Simulation summary

bare platinum(111), reaction HfCp2Cl2 → C10H9Cl2Hf* + H* (by C-H scission; HfCp2Cl2 = dichlorobis(cyclopentadienyl)hafnium), lateral cell area: 1.07 nm² / rev-vdW-DF2//r2SCAN+rVV10 (remark: not checked against measurements; its electronic state is in doubt) / energy of the adsorbed products relative to the separated reactants, with surface annealing -1.32 eV
amorphous Si3N4 surface with 4.3 F atoms and 4.3 NH groups per nm², reaction F* + Hf(NMe2)4 → NMe2* + HfF(NMe2)3 (Hf(NMe2)4 = tetrakis(dimethylamido)hafnium), lateral cell area: 1.16 nm² / rev-vdW-DF2//r2SCAN+rVV10 (remark: not checked against measurements; its edge-sharing tetrahedra may be unusually reactive; one patch of a glass that a learned potential made; the slab has a lower form) / E(separated products) − E(separated reactants) -0.46 eV
H-terminated Si(100)-(2×1), one H per dimer atom, etch step (*Si)2(*SiH)Si(OH) + OH(g) → Si-O-Si, with the radical bridging the two atoms whose bond has parted (OH• breaking the Si-Si dimer bond), lateral cell area of 1.18 nm² / RPBE//r2SCAN+rVV10 (remark: not checked against measurements; its electronic state is in doubt) / reaction energy ΔE_r from the isolated reactants to the product -2.23 eV
the reaction CHNH* → HCN* + H* on Al/Sc-terminated Al3Sc(111) / optB88-vdW//rev-vdW-DF2 (remark: not checked against measurements) / energy of reaction with all species adsorbed separately 0.08 eV
CH3C(CH3)N(ads) → CH3C(CH2)N(ads) + H(ads) on hexagonal MoSi2(10-11) (Si termination) / r2SCAN+rVV10//rev-vdW-DF2 (remark: not checked against measurements) / energy of reaction with all species adsorbed separately 0.08 eV
reaction RhCp(CO)2* + H* → Rh(CO)2* + CpH* on Al/Rh-terminated RhAl(110) / r2SCAN+rVV10//rev-vdW-DF2 (remark: this method puts whole depositions too far uphill) / energy of reaction with all species adsorbed separately -0.45 eV
bare ruthenium(0001), reaction RuO4 → RuO3* + O* at a full inhibitor layer of 1,3-dimethylimidazol-2-ylidene (bound by IMe → C5H7N2* + ½ H2; 3.8 per nm²), lateral cell area: 1.57 nm² / r2SCAN+rVV10 (remark: not checked against measurements; the inhibitors move aside, over an unknown barrier) / reaction energy to the adsorbed products, relative to the separated reactants -3.23 eV
clean C54-TiSi2(001) surface, reaction MoO2Cl2 → MoO2Cl* + Cl* at a full inhibitor layer of butanal (bound by butanal → C4H7O* + H*; 3.8 per nm²), less one molecule per cell,, lateral cell area: 1.57 nm² / r2SCAN+rVV10 (remark: not checked against measurements; other bonds change too; the inhibitors move aside, over an unknown barrier; the slab has a lower form) / reaction energy to the adsorbed products, relative to the separated reactants -3.97 eV
dissociation of adsorbed SiI2CH2CHCH2 into adsorbed SiICH2CHCH2 and an adsorbed I atom on Ni-terminated δ-Ni2Si(100) (axes b < a < c) / rev-vdW-DF2 (remark: not checked against measurements) / energy of reaction with all species adsorbed separately -0.32 eV
reaction Al(CH3CH(CH2)CH3)2(iPr-amd)* → Al(CH3CH(CH2)CH3)2* + iPr-amd* on Al-terminated θ-CuAl2(001), iPr-amd: N,N'-diisopropylacetamidinate / r2SCAN+rVV10//rev-vdW-DF2 (remark: this method puts whole depositions too far uphill) / energy of reaction with all species adsorbed separately -0.25 eV
splitting of adsorbed O2 into 2 oxygen adatoms on the (111) surface of iridium precovered with 1.9 ethylcyclopentadienyl ligands per square nanometer, simulation cell of 1.61 nm² in the surface plane / optB88-vdW//rev-vdW-DF2 (remark: not checked against measurements) / energy of reaction with all species adsorbed separately -2.32 eV
C2H5* → CH3CH* + H* on the Sc/Si-terminated ScSi(010) surface (lattice constants c < a < b) / optB88-vdW//rev-vdW-DF2 (remark: not checked against measurements) / energy of reaction with all species adsorbed separately 0.88 eV
TiN(111), with a full layer of O in the places of the next N, and H on one O in three, etch step *Ti + *OH + HBr(g) → *Ti-Br + H2O(g) (HBr turning OH into H2O), lateral cell area of 0.93 nm² / rev-vdW-DF2//r2SCAN+rVV10 (remark: not checked against measurements) / energy of reaction between the separated reactants and the separated products 0.11 eV
Ti(CH3)2Cl2 dissociation into Ti(CH3)Cl2 and CH3 on the Al-terminated (110) surface of γ-TiAl / optB88-vdW//rev-vdW-DF2 (remark: this method puts whole depositions too far uphill) / energy of reaction with all species adsorbed separately 0.36 eV
hydrogen transfer from adsorbed Ta(NH)F2 to the N-terminated ε-TaN(10-11) surface to form adsorbed TaNF2 / r2SCAN+rVV10//rev-vdW-DF2 (remark: this method puts whole depositions too far uphill) / energy of reaction with all species adsorbed separately -0.85 eV
the reaction SiH4* → SiH3* + H* on Si-terminated MnP-type RhSi(011) (axes b < a < c) / rev-vdW-DF2 (remark: not checked against measurements) / energy of reaction with all species adsorbed separately -1.01 eV
reaction Zr(N(CH3)2)2(Cp)* → Zr(N(CH3)2)2* + (Cp)* on Si-terminated ZrSi2(021) (axes c < a < b) / rev-vdW-DF2 (remark: this method puts whole depositions too far uphill) / energy of reaction with all species adsorbed separately 0.69 eV
CH3C(C)CH* fragmentation step giving CH3CC* + CH* on an W(110) slab / rev-vdW-DF2 (remark: not checked against measurements) / energy of reaction with all species adsorbed separately -1.24 eV
reaction Si(CH3)(OC(CH3)(CHC(CH3)(O)))* → acac* + SiCH3* on Mo(110), acac: acetylacetonate / rev-vdW-DF2 (remark: not checked against measurements) / energy of reaction with all species adsorbed separately -0.76 eV
bare copper(111), reaction HfCp(NMe2)3 → Hf(C5H5)(NMe2)2* + NMe2* (HfCp(NMe2)3 = (cyclopentadienyl)tris(dimethylamido)hafnium) at a full inhibitor layer of acetylacetone (enol) (bound by Hacac → C5H7O2* + ½ H2; 2.7 per nm²), less one molecule per cell,, lateral cell area: 1.48 nm² / rev-vdW-DF2//r2SCAN+rVV10 (remark: not checked against measurements; the inhibitors move aside, over an unknown barrier) / reaction energy to the adsorbed products, relative to the separated reactants 0.35 eV
a-SiO2 with a surface OH coverage of 4.1 per nm², reaction O-[C3H9Si]* + Ru(acac)3 → O-Ru(acac)2* + [C3H9Si]acac (Ru(acac)3 = tris(acetylacetonato)ruthenium) at a full inhibitor layer of (dimethylamino)trimethylsilane (bound by SiMe3(NMe2) + H* → SiC3H9* + C2H7N; 2.8 per nm²), less one molecule per cell,, lateral cell area: 1.45 nm² / rev-vdW-DF2//r2SCAN+rVV10 (remark: not checked against measurements; one patch of a glass that a learned potential made; the slab has a lower form) / reaction energy to the adsorbed products, relative to the separated reactants 1.00 eV / E(separated products) − E(separated reactants) 1.87 eV
a-HfO2 with a surface OH coverage of 6.7 per nm², reaction O-H* + HfCl4 → O-HfCl3* + HCl at a full inhibitor layer of bis(dimethylamino)dimethylsilane (bound by SiMe2(NMe2)2 + H* → SiC4H12N* + C2H7N; 1.7 per nm²), lateral cell area: 1.19 nm² / r2SCAN+rVV10 (remark: not checked against measurements; one patch of a glass that a learned potential made; other bonds change too) / reaction energy to the adsorbed products, relative to the separated reactants -2.23 eV / E(separated products) − E(separated reactants) -1.84 eV
loss of one Cl atom from adsorbed SiClN(CH3)2 to the Ni/Si-terminated NiSi(111) surface, leaving SiN(CH3)2* and Cl* / RPBE//rev-vdW-DF2 (remark: not checked against measurements; the surface itself rearranges) / energy of reaction with all species adsorbed separately -0.43 eV
scission of chemisorbed SiHCl into adsorbed SiH and adsorbed Cl on CsCl-type RuSi(110) with Ru/Si termination / r2SCAN+rVV10//rev-vdW-DF2 (remark: not checked against measurements) / energy of reaction with all species adsorbed separately 0.53 eV